Computed values

Formula & Symmetry & Case & Functional & Work function [eV] \\
\hline
AcGe2 & I41/amd & (107) surface & DFT (r2SCAN) & 3.65 \\
Zr$_{2}$Zn & I4/mmm, tetragonal & (116) surface plane & r2SCAN+rVV10 & 3.56 \\
La$_{4}$CoNi & P2$_{1}$/m, monoclinic & (012) surface plane, no spin & DFT (r2SCAN) & 2.63 \\
Rb$_{12}$Au$_{6}$O & R$\bar{3}$, rhombohedral & (12$\bar{3}$2) surface plane & r2SCAN+rVV10 & 2.19 \\
In$_{5}$Bi$_{2}$Te & I4/mcm, tetragonal & (100) surface plane & r2SCAN+rVV10 & 4.31 \\
V$_{2}$Mn$_{3}$Al & Cmmm, orthorhombic & (100) surface plane & DFT (r2SCAN) & 4.71 \\
YAl & Pm-3m & (111) surface & DFT (r2SCAN) & 3.63 \\
Sc2RuIn & Fm-3m & (100) surface & DFT (r2SCAN) & 3.65 \\
Zr$_{4}$AuIn$_{3}$ & P4/mmm, tetragonal & (104) surface plane & r2SCAN+rVV10 & 4.22 \\
Ti$_{2}$V$_{2}$C$_{3}$ & C2/m, monoclinic & (101) surface plane & DFT (r2SCAN) & 4.05 \\
Ni$_{3}$AlO$_{6}$ & P$\bar{3}$m1, trigonal & (0001) surface plane & DFT (r2SCAN) & 5.07 \\
Ca3Au2Bi2 & Cmmm & (041) surface & DFT (PBEsol) & 3.39 \\